Relaxed structures from a DFT study of interstitial B at the C core of the Frank partial of vacancy type in SiC (P63mc)

They can include metastable forms and reference structures, such as a clean host or a free molecule. Learned potentials proposed many of the starting structures, and made any amorphous part.

The defect in the dipole's cell (BC360Si360, charge +1), relaxed in r2SCAN:
721
Lattice="15.9459 -19.0004 0.0069 16.0182 19.0004 0.1043 0 0 12.3107" pbc="T T T"
Si 21.264 -10.867 0.046
C 21.255 -8.984 0.05
Si 19.475 -8.425 0.045
C 14.203 -6.494 0.032
C 10.733 -3.754 0.035
C 19.485 -6.54 0.061
Si 15.988 -5.931 0.052
Si 21.24 -5.858 0.066
C 16.038 -4.061 0.079
C 21.258 -3.994 0.083
Si 12.567 -3.352 0.064
Si 17.801 -3.436 0.09
C 17.879 -1.564 0.126
C 12.708 -1.522 0.117
Si 11.001 -0.893 0.119
Si 16.14 -0.937 0.125
Si 21.361 -0.913 0.135
C 10.952 0.901 0.143
C 8.965 2.919 0.119
C 14.287 3.406 0.125
C 19.489 3.419 0.135
Si 10.73 3.768 0.117
Si 21.246 3.984 0.133
Si 16.028 4.054 0.124
C 10.685 5.618 0.094
Si 7.117 5.768 0.064
C 21.273 5.844 0.098
C 16.006 5.927 0.104
Si 12.459 6.381 0.097
Si 17.768 6.566 0.102
C 7.127 7.669 0.06
C 12.469 8.258 0.082
C 17.768 8.458 0.084
Si 10.662 8.691 0.075
Si 15.992 9.076 0.082
C 16.12 0.928 0.155
Si 14.383 1.546 0.152
Si 19.538 1.549 0.196
C 21.274 0.916 0.284
C 7.381 -1.087 0.417
Si 9.121 1.1 0.372
C 25.262 0.46 1.344
C 8.05 -3.53 1.435
C 16.779 -16.748 1.498
C 18.614 -14.187 1.542
C 13.232 -14.041 1.51
Si 15.029 -13.487 1.527
C 15.043 -11.571 1.548
C 9.732 -11.112 1.517
Si 13.288 -10.83 1.537
C 13.272 -8.94 1.549
C 7.949 -8.412 1.502
Si 11.522 -8.169 1.533
C 11.533 -6.289 1.545
C 6.165 -5.721 1.49
Si 8.003 -5.368 1.48
C 2.626 -2.904 1.476
Si 4.447 -2.319 1.476
Si 24.232 -1.102 1.533
C 4.443 -0.346 1.519
Si 0.777 0.329 1.459
Si 27.186 0.53 1.485
Si 2.654 2.893 1.51
Si 20.395 -13.485 1.56
C 20.399 -11.566 1.577
Si 18.604 -10.983 1.567
C 18.6 -9.087 1.579
C 23.927 -8.737 1.597
Si 16.832 -8.453 1.572
Si 22.121 -8.294 1.593
C 16.849 -6.566 1.589
C 22.122 -6.429 1.602
Si 18.614 -5.932 1.601
Si 13.35 -5.843 1.573
Si 23.87 -5.705 1.595
C 18.652 -4.061 1.624
C 13.408 -3.992 1.605
C 23.849 -3.886 1.591
Si 15.191 -3.422 1.621
Si 20.402 -3.401 1.628
Si 9.854 -3.076 1.572
Si 25.502 -2.973 1.588
C 29.113 -2.933 1.571
C 30.89 -0.305 1.556
C 6.313 2.371 1.577
C 27.364 2.517 1.57
Si 29.184 3.025 1.589
Si 23.875 3.794 1.573
C 8.019 5.247 1.623
C 23.931 5.639 1.586
C 13.364 5.836 1.639
C 18.637 5.927 1.644
Si 25.752 5.992 1.603
Si 9.776 6.112 1.631
Si 15.122 6.533 1.639
Si 20.413 6.499 1.635
C 9.797 7.991 1.616
Si 7.982 8.389 1.601
C 15.122 8.42 1.623
C 20.416 8.381 1.619
Si 23.994 8.701 1.607
Si 13.33 8.943 1.619
Si 18.653 9.066 1.622
C 13.322 10.843 1.602
C 18.64 10.964 1.611
Si 11.514 11.303 1.597
Si 22.196 11.376 1.608
Si 16.857 11.628 1.605
C 11.5 13.217 1.586
C 16.841 13.553 1.592
Si 13.22 14.089 1.582
Si 18.635 14.163 1.591
Si 14.972 16.755 1.567
C 15.278 -1.556 1.658
C 20.495 -1.542 1.667
C 10.03 -1.22 1.694
Si 13.549 -0.927 1.666
Si 18.736 -0.937 1.669
C 13.526 0.918 1.68
C 18.694 0.927 1.723
Si 11.774 1.491 1.704
Si 16.956 1.56 1.693
C 11.659 3.31 1.658
Si 8.022 3.355 1.655
C 16.892 3.436 1.665
C 22.09 3.356 1.676
Si 13.4 3.984 1.658
Si 18.639 4.052 1.669
C 7.527 -0.832 1.826
C 8.869 -0.11 1.911
Si 22.168 1.512 1.861
Si 6.106 0.472 2.031
Si 7.23 -2.619 2.845
Si 24.479 1.271 2.829
C 14.037 -16.693 3.022
Si 15.865 -16.094 3.04
Si 8.859 -7.896 3.049
C 8.856 -6.013 3.037
Si 5.321 -4.969 3.022
C 5.367 -2.994 2.996
C 1.655 -0.324 3.012
C 28.059 -0.271 3.049
Si 3.45 0.311 3.034
C 15.91 -14.17 3.064
Si 17.705 -13.544 3.082
Si 12.381 -13.304 3.052
C 17.717 -11.627 3.101
C 12.386 -11.393 3.072
Si 15.941 -10.967 3.091
Si 21.26 -10.864 3.125
Si 10.64 -10.588 3.06
C 15.939 -9.073 3.105
C 21.253 -8.982 3.128
C 10.61 -8.701 3.068
Si 14.183 -8.372 3.094
Si 19.474 -8.424 3.123
Si 24.802 -8.032 3.137
C 14.204 -6.494 3.111
C 19.485 -6.539 3.138
C 24.804 -6.163 3.133
Si 15.989 -5.93 3.129
Si 21.24 -5.859 3.143
Si 10.678 -5.605 3.085
Si 26.525 -5.264 3.131
C 10.727 -3.738 3.119
Si 12.565 -3.352 3.149
Si 22.996 -3.312 3.129
C 26.497 -3.336 3.126
Si 28.16 -2.333 3.105
C 23.16 -1.417 3.102
Si 29.953 0.356 3.092
C 3.557 2.259 3.059
Si 5.35 3.021 3.105
C 24.696 3.089 3.092
Si 26.542 3.319 3.117
C 5.357 4.937 3.108
C 26.601 5.24 3.14
Si 23.072 6.318 3.137
C 7.123 7.677 3.141
C 23.075 8.191 3.146
C 10.666 10.568 3.137
C 15.975 10.979 3.145
Si 14.175 11.552 3.139
Si 19.54 11.575 3.145
C 14.148 13.493 3.125
C 19.534 13.503 3.131
Si 15.926 14.184 3.126
C 15.896 16.114 3.113
Si 17.709 16.746 3.115
C 16.038 -4.06 3.156
C 21.258 -3.995 3.16
Si 17.801 -3.436 3.167
C 17.876 -1.563 3.2
C 12.705 -1.524 3.216
Si 10.999 -0.89 3.242
Si 16.136 -0.937 3.199
Si 21.363 -0.913 3.212
C 16.11 0.928 3.222
Si 14.369 1.545 3.218
C 8.961 2.852 3.193
C 14.285 3.405 3.196
C 19.491 3.419 3.211
Si 10.72 3.742 3.197
Si 21.247 3.984 3.21
Si 16.028 4.053 3.198
C 10.681 5.602 3.172
Si 7.108 5.782 3.15
C 21.273 5.844 3.176
C 16.006 5.926 3.181
Si 12.455 6.375 3.175
Si 17.768 6.565 3.18
C 12.467 8.253 3.16
C 17.766 8.457 3.164
Si 10.661 8.689 3.153
Si 21.319 8.939 3.157
Si 15.991 9.075 3.16
C 21.302 10.828 3.151
C 11.013 0.903 3.28
Si 19.541 1.55 3.271
C 21.277 0.916 3.36
Si 9.185 0.984 3.41
Si 6.077 0.444 4.422
C 25.261 0.46 4.423
Si 7.984 -5.255 4.537
C 8.016 -3.336 4.464
C 2.622 -2.901 4.544
Si 4.443 -2.291 4.541
C 16.764 -16.748 4.584
C 18.605 -14.182 4.625
C 13.232 -14.041 4.589
Si 15.028 -13.487 4.606
C 15.043 -11.57 4.626
C 9.73 -11.111 4.596
Si 18.601 -10.979 4.647
Si 13.287 -10.829 4.615
C 13.272 -8.938 4.627
Si 16.831 -8.452 4.649
C 7.945 -8.409 4.584
Si 11.522 -8.163 4.612
C 11.533 -6.282 4.624
C 6.174 -5.685 4.564
Si 24.232 -1.103 4.611
C 4.345 -0.338 4.567
C 30.872 -0.307 4.644
Si 0.745 0.328 4.557
Si 27.185 0.529 4.565
C 6.274 2.409 4.646
C 27.364 2.517 4.648
Si 2.635 2.899 4.6
Si 14.964 16.753 4.649
Si 20.383 -13.471 4.654
C 20.394 -11.557 4.661
C 18.598 -9.085 4.657
C 23.927 -8.735 4.675
Si 22.12 -8.293 4.671
C 16.85 -6.565 4.666
C 22.122 -6.428 4.68
Si 18.615 -5.932 4.679
Si 13.351 -5.842 4.652
Si 23.87 -5.704 4.673
C 18.653 -4.061 4.7
C 13.411 -3.992 4.685
C 23.848 -3.886 4.669
Si 15.194 -3.421 4.699
Si 20.403 -3.401 4.705
Si 9.836 -3.029 4.651
Si 25.502 -2.973 4.667
C 29.108 -2.935 4.651
C 15.288 -1.557 4.737
C 20.497 -1.542 4.742
Si 13.563 -0.921 4.748
Si 18.739 -0.937 4.743
Si 29.184 3.024 4.669
Si 8.016 3.331 4.713
C 11.673 3.317 4.735
C 16.893 3.436 4.738
Si 23.875 3.794 4.651
Si 13.408 3.989 4.733
Si 18.64 4.052 4.745
C 8.018 5.235 4.693
C 23.931 5.639 4.665
C 13.369 5.84 4.716
C 18.638 5.927 4.721
Si 25.752 5.993 4.682
Si 9.773 6.107 4.706
Si 15.124 6.535 4.716
Si 20.413 6.5 4.713
C 9.796 7.989 4.692
Si 7.982 8.392 4.679
C 15.122 8.421 4.701
C 20.415 8.382 4.698
Si 23.992 8.704 4.688
Si 13.33 8.943 4.696
Si 18.655 9.071 4.698
C 13.321 10.842 4.68
C 18.643 10.973 4.685
Si 11.513 11.303 4.674
Si 22.206 11.398 4.683
Si 16.859 11.63 4.681
C 11.498 13.217 4.665
C 16.843 13.554 4.666
Si 13.218 14.088 4.66
Si 18.638 14.171 4.666
C 9.951 -1.192 4.803
C 13.56 0.922 4.767
C 18.696 0.927 4.794
Si 11.819 1.501 4.796
Si 16.959 1.561 4.762
C 22.09 3.356 4.754
Si 22.167 1.512 4.94
C 8.736 -0.078 5.017
C 7.26 -0.545 5.505
Si 7.173 -2.495 5.934
Si 24.478 1.271 5.908
C 14.034 -16.693 6.105
Si 15.861 -16.093 6.126
C 15.908 -14.169 6.146
Si 12.38 -13.302 6.13
C 12.384 -11.39 6.15
Si 10.637 -10.581 6.137
C 10.603 -8.69 6.143
Si 8.852 -7.865 6.117
C 8.842 -5.96 6.095
Si 5.318 -4.951 6.095
C 5.348 -2.995 6.064
C 1.671 -0.319 6.097
C 28.057 -0.272 6.132
Si 3.484 0.323 6.102
C 3.556 2.261 6.137
Si 17.702 -13.543 6.166
C 17.715 -11.626 6.182
Si 15.94 -10.966 6.17
Si 21.26 -10.861 6.205
C 15.939 -9.073 6.183
C 21.253 -8.979 6.207
Si 14.183 -8.372 6.171
Si 19.474 -8.423 6.201
Si 24.802 -8.031 6.215
C 14.206 -6.495 6.188
C 19.485 -6.538 6.216
C 24.804 -6.162 6.212
Si 15.99 -5.931 6.206
Si 21.24 -5.858 6.222
Si 10.673 -5.585 6.156
Si 26.525 -5.264 6.21
C 16.042 -4.062 6.232
C 21.258 -3.994 6.238
C 10.722 -3.718 6.189
Si 17.805 -3.437 6.244
Si 12.563 -3.344 6.222
Si 22.996 -3.312 6.207
C 26.496 -3.335 6.205
Si 28.159 -2.333 6.185
C 23.159 -1.417 6.18
Si 29.949 0.355 6.179
Si 5.358 2.991 6.171
C 24.696 3.089 6.17
Si 26.541 3.319 6.195
C 5.357 4.927 6.189
C 26.6 5.24 6.218
C 10.686 5.609 6.247
Si 7.106 5.778 6.22
Si 23.072 6.319 6.215
C 7.123 7.676 6.215
C 23.074 8.192 6.224
C 12.468 8.256 6.238
C 17.768 8.461 6.239
Si 10.662 8.69 6.229
Si 21.321 8.947 6.232
Si 15.992 9.078 6.237
C 10.666 10.569 6.214
C 21.306 10.84 6.224
C 15.976 10.981 6.222
Si 14.177 11.553 6.216
Si 19.541 11.582 6.221
C 14.15 13.494 6.202
C 19.534 13.507 6.206
Si 15.929 14.186 6.203
C 15.901 16.116 6.19
Si 17.718 16.752 6.193
C 17.888 -1.565 6.276
C 12.703 -1.516 6.285
Si 10.994 -0.873 6.312
Si 16.152 -0.937 6.273
Si 21.362 -0.913 6.289
C 16.136 0.928 6.297
Si 19.537 1.549 6.349
Si 14.406 1.551 6.291
C 8.98 2.867 6.253
C 14.297 3.41 6.271
C 19.489 3.419 6.289
Si 10.735 3.751 6.266
Si 21.246 3.984 6.288
Si 16.035 4.056 6.275
C 21.273 5.844 6.254
C 16.01 5.929 6.258
Si 12.459 6.379 6.251
Si 17.77 6.568 6.256
C 11.041 0.918 6.357
C 21.274 0.915 6.437
Si 9.219 1.018 6.455
Si 6.318 0.279 7.395
C 8.007 -3.305 7.543
C 25.26 0.46 7.502
C 6.173 -5.677 7.638
Si 7.978 -5.227 7.611
C 2.635 -2.898 7.623
Si 4.461 -2.301 7.604
C 4.481 -0.342 7.57
Si 0.776 0.329 7.639
Si 27.184 0.529 7.645
C 16.773 -16.747 7.666
C 18.609 -14.184 7.705
C 13.231 -14.04 7.668
Si 15.027 -13.486 7.685
Si 20.388 -13.475 7.727
C 15.042 -11.57 7.704
C 20.395 -11.559 7.74
C 9.73 -11.108 7.672
Si 18.602 -10.979 7.726
Si 13.286 -10.828 7.693
C 18.599 -9.085 7.735
C 13.27 -8.937 7.704
Si 16.831 -8.452 7.727
C 7.946 -8.398 7.653
Si 22.121 -8.293 7.749
Si 11.52 -8.162 7.685
C 16.85 -6.565 7.744
C 11.532 -6.283 7.691
Si 13.351 -5.843 7.724
C 23.848 -3.885 7.747
Si 9.834 -3.017 7.724
Si 25.501 -2.973 7.745
C 29.114 -2.932 7.729
Si 24.231 -1.102 7.689
C 30.888 -0.305 7.728
C 6.337 2.331 7.663
C 27.363 2.517 7.727
Si 2.646 2.895 7.676
Si 29.183 3.025 7.749
Si 23.875 3.794 7.728
C 23.931 5.639 7.741
C 11.5 13.218 7.742
C 16.847 13.557 7.744
Si 13.221 14.09 7.738
Si 18.644 14.173 7.742
Si 14.973 16.756 7.728
C 23.927 -8.735 7.753
C 22.122 -6.428 7.759
Si 18.615 -5.932 7.757
Si 23.87 -5.704 7.751
C 18.653 -4.061 7.779
C 13.413 -3.994 7.754
Si 15.198 -3.422 7.773
Si 20.403 -3.401 7.784
C 15.306 -1.559 7.805
C 20.497 -1.542 7.822
Si 13.589 -0.919 7.808
Si 18.74 -0.937 7.823
C 13.604 0.924 7.829
Si 11.88 1.518 7.845
Si 16.96 1.56 7.846
Si 8.039 3.345 7.762
C 11.691 3.331 7.805
C 16.892 3.437 7.82
C 22.089 3.356 7.832
Si 13.421 3.997 7.807
Si 18.639 4.052 7.824
C 8.022 5.245 7.76
C 13.375 5.846 7.792
C 18.639 5.928 7.799
Si 25.752 5.995 7.758
Si 9.778 6.114 7.778
Si 15.129 6.539 7.793
Si 20.413 6.501 7.789
C 9.797 7.993 7.769
Si 7.983 8.391 7.755
C 15.125 8.424 7.778
C 20.416 8.384 7.772
Si 23.993 8.71 7.761
Si 13.332 8.946 7.773
Si 18.655 9.073 7.775
C 13.322 10.844 7.757
C 18.644 10.974 7.761
Si 11.514 11.304 7.752
Si 22.206 11.406 7.758
Si 16.86 11.633 7.758
C 9.977 -1.179 7.876
C 18.696 0.926 7.877
Si 22.165 1.511 8.017
C 8.793 -0.068 8.093
C 7.323 -0.534 8.722
Si 24.477 1.272 8.986
C 5.363 -3.002 9.146
Si 7.193 -2.512 9.051
C 14.038 -16.691 9.182
Si 15.867 -16.093 9.203
C 15.91 -14.169 9.224
Si 17.706 -13.545 9.242
Si 12.379 -13.302 9.208
C 12.384 -11.389 9.227
Si 15.941 -10.966 9.248
Si 10.637 -10.581 9.214
C 10.604 -8.69 9.219
Si 14.183 -8.371 9.248
Si 8.852 -7.87 9.19
C 8.842 -5.967 9.164
Si 10.677 -5.599 9.224
Si 5.322 -4.958 9.174
C 10.729 -3.742 9.25
C 1.749 -0.319 9.169
C 28.061 -0.27 9.209
Si 3.609 0.318 9.159
C 3.594 2.252 9.205
Si 5.393 2.963 9.203
C 24.695 3.089 9.247
C 5.376 4.907 9.248
C 17.716 -11.628 9.259
Si 21.263 -10.865 9.282
C 15.939 -9.073 9.26
C 21.255 -8.982 9.285
Si 19.475 -8.424 9.279
Si 24.802 -8.031 9.292
C 14.204 -6.494 9.264
C 19.485 -6.539 9.294
C 24.805 -6.162 9.289
Si 15.989 -5.931 9.284
Si 21.24 -5.858 9.3
Si 26.526 -5.263 9.287
C 16.04 -4.061 9.311
C 21.258 -3.994 9.316
Si 17.803 -3.436 9.322
Si 12.573 -3.35 9.292
Si 22.995 -3.312 9.285
C 26.498 -3.334 9.282
Si 28.162 -2.331 9.262
C 12.754 -1.527 9.338
C 23.159 -1.417 9.259
Si 11.069 -0.872 9.349
Si 29.958 0.357 9.256
C 9.016 2.932 9.307
Si 26.54 3.32 9.273
Si 10.757 3.779 9.335
C 26.599 5.241 9.295
C 10.697 5.626 9.322
Si 7.115 5.774 9.292
C 21.273 5.844 9.33
C 16.009 5.928 9.336
Si 23.072 6.319 9.29
Si 12.465 6.387 9.327
Si 17.769 6.567 9.334
C 7.126 7.673 9.292
C 23.074 8.192 9.297
C 12.472 8.261 9.315
C 17.767 8.459 9.315
Si 10.663 8.691 9.306
Si 21.32 8.944 9.306
Si 15.993 9.078 9.314
C 10.666 10.57 9.292
C 21.305 10.837 9.297
C 15.977 10.982 9.299
Si 14.178 11.555 9.293
Si 19.541 11.579 9.298
C 14.153 13.497 9.279
C 19.536 13.505 9.285
Si 15.934 14.19 9.279
C 15.915 16.122 9.268
Si 17.742 16.754 9.27
C 17.884 -1.565 9.357
Si 16.147 -0.938 9.354
Si 21.362 -0.913 9.369
C 11.142 0.922 9.384
C 16.128 0.928 9.385
Si 9.358 1.128 9.438
Si 14.394 1.548 9.381
Si 19.537 1.549 9.429
C 14.29 3.409 9.356
C 19.489 3.419 9.368
Si 21.246 3.984 9.366
Si 16.031 4.055 9.356
C 21.274 0.915 9.517
Si 6.471 0.409 10.475
C 8.016 -3.352 10.649
C 25.261 0.46 10.579
C 16.789 -16.748 10.737
C 13.231 -14.04 10.744
C 9.731 -11.11 10.749
C 7.946 -8.41 10.727
C 6.168 -5.698 10.72
Si 7.983 -5.276 10.691
C 2.652 -2.893 10.705
Si 4.495 -2.319 10.691
C 4.617 -0.343 10.69
Si 0.807 0.329 10.705
Si 27.185 0.53 10.72
C 6.364 2.367 10.728
Si 2.666 2.888 10.746
C 18.618 -14.191 10.778
Si 15.027 -13.486 10.761
Si 20.403 -13.497 10.799
C 15.042 -11.57 10.781
C 20.401 -11.573 10.814
Si 18.606 -10.985 10.802
Si 13.287 -10.829 10.77
C 18.601 -9.089 10.812
C 13.272 -8.938 10.781
C 23.927 -8.737 10.83
Si 16.832 -8.454 10.805
Si 22.121 -8.293 10.826
Si 11.522 -8.165 10.762
C 16.849 -6.566 10.822
C 22.122 -6.428 10.836
C 11.532 -6.285 10.77
Si 18.615 -5.932 10.835
Si 13.35 -5.843 10.803
Si 23.87 -5.704 10.828
C 13.411 -3.993 10.835
C 23.848 -3.885 10.825
Si 9.867 -3.083 10.795
Si 25.502 -2.973 10.822
C 29.117 -2.93 10.805
Si 24.231 -1.102 10.767
C 30.905 -0.303 10.797
C 27.364 2.518 10.804
Si 29.183 3.026 10.824
Si 8.059 3.35 10.839
Si 23.874 3.794 10.805
C 8.032 5.245 10.84
C 23.931 5.639 10.819
Si 25.752 5.994 10.836
C 9.799 7.994 10.847
Si 7.984 8.389 10.833
C 20.416 8.381 10.848
Si 23.993 8.703 10.836
C 13.323 10.845 10.835
C 18.641 10.965 10.835
Si 11.515 11.304 10.83
Si 22.204 11.389 10.836
Si 16.86 11.631 10.835
C 11.501 13.219 10.819
C 16.847 13.558 10.821
Si 13.223 14.091 10.815
Si 18.645 14.169 10.821
Si 14.98 16.758 10.803
C 18.652 -4.061 10.858
Si 15.195 -3.421 10.852
Si 20.402 -3.401 10.862
C 15.296 -1.557 10.891
C 20.495 -1.542 10.901
C 10.094 -1.281 10.86
Si 13.574 -0.923 10.894
Si 18.737 -0.937 10.903
B 8.954 -0.227 10.856
C 13.568 0.922 10.932
Si 11.831 1.511 10.94
Si 16.957 1.56 10.929
C 11.67 3.327 10.896
C 16.891 3.436 10.899
C 22.089 3.356 10.909
Si 13.409 3.992 10.892
Si 18.638 4.052 10.902
C 13.37 5.843 10.872
C 18.637 5.927 10.877
Si 9.782 6.116 10.857
Si 15.126 6.536 10.872
Si 20.413 6.499 10.867
C 15.124 8.423 10.856
Si 13.332 8.947 10.852
Si 18.654 9.067 10.85
C 18.694 0.927 10.957
Si 22.166 1.512 11.095
C 7.768 -0.093 11.804
Si 24.478 1.272 12.063
C 8.853 -6.01 12.241
C 5.303 -3.095 12.243
Si 7.152 -2.856 12.233
C 1.752 -0.318 12.237
Si 3.618 0.322 12.249
C 14.04 -16.691 12.255
Si 15.87 -16.093 12.273
C 15.912 -14.17 12.297
Si 17.708 -13.547 12.314
Si 12.38 -13.303 12.285
C 17.717 -11.63 12.334
C 12.386 -11.392 12.305
Si 15.942 -10.967 12.324
Si 10.64 -10.587 12.292
C 15.939 -9.074 12.337
C 10.61 -8.7 12.297
Si 14.183 -8.372 12.326
Si 8.858 -7.895 12.265
Si 10.678 -5.614 12.312
Si 5.283 -5.025 12.261
Si 28.162 -2.331 12.337
C 23.159 -1.417 12.336
C 28.062 -0.27 12.281
Si 29.96 0.357 12.324
C 3.602 2.249 12.283
Si 5.406 2.935 12.306
C 24.695 3.089 12.325
Si 26.541 3.32 12.35
C 5.384 4.891 12.333
C 15.914 16.121 12.344
Si 17.74 16.755 12.345
Si 24.802 -8.032 12.37
C 24.805 -6.163 12.366
Si 26.526 -5.263 12.364
Si 22.995 -3.312 12.362
C 26.498 -3.335 12.358
C 26.6 5.24 12.372
Si 23.072 6.318 12.369
C 23.075 8.191 12.376
Si 21.319 8.937 12.385
C 10.666 10.569 12.37
C 21.3 10.827 12.376
C 15.977 10.981 12.377
Si 14.178 11.554 12.372
Si 19.527 11.56 12.377
C 14.153 13.497 12.357
C 19.508 13.472 12.365
Si 15.934 14.189 12.358
